DFT results

r²SCAN predicts that In2O3 in the Ia-3 structure with 3.12% substitution of In by Re (9.5×10²⁰ cm⁻³) (periodic array of neutral dopants, site beside 6 O, at the undoped r2SCAN lattice, site symmetry -3, no spin-orbit coupling) (remark: the same calculation in HSE06 missed its lab check) has a calculated doping-induced band gap change between the host-like band edges of 0.085 eV.